First-principles data

| crystal | symmetry | system | theory | calculated band gap [eV] |
|---|---|---|---|---|
| Pd5Au | P4/mmm | - | HSE03 | 0.0 |
| cubic vanadium nitride V$_{4}$N | No. 221 | +0.5% (110) biaxial strain | DFT-HSE06 | 0.0 |
| rhombohedral intermetallic Ca$_{2}$Co$_{3}$Cd | No. 166 | 120° magnetic order | DFT-PBEsol | 0.0 |
| rhombohedral Ga$_{7}$As$_{6}$Sb | No. 160 | +3% (0001) biaxial strain | DFT-HSE06 | 0.3 |
| orthorhombic C$_{4}$H$_{10}$N$_{2}$O$_{2}$ | No. 62 | +0.8% (100) biaxial strain | rVV10 | 4.2 |
| tetragonal intermetallic FePt$_{6}$Ni | No. 123 | +3% (001) biaxial strain | PBEsol+DMFT | 0.0 |
| rhombohedral rubidium magnesium phosphide RbMg$_{4}$P$_{3}$ | No. 166 | - | B3PW91 | 2.4 |
| monoclinic Pt$_{3}$Se$_{4}$Te$_{2}$ | No. 8 | 1.5 GPa | rev-vdW-DF2 | 0.0 |
| tetragonal Ca$_{2}$MoSeO$_{8}$ | No. 82 | - | DFT-r2SCAN | 4.2 |
| trigonal intermetallic AgAuCu$_{3}$In | No. 164 | P$\bar{3}$m1 ordering, 100% unlike pairs | DFT-HSE06 | 0.0 |
| monoclinic indium zirconium selenide In$_{2}$ZrSe$_{3}$ | No. 11 | +2.4% (010) biaxial strain | DFT-HSE06 | 0.6 |
| C14H20CuF12N2O2 | P2/c | at 1.5 GPa | LDA+U | 1.6 |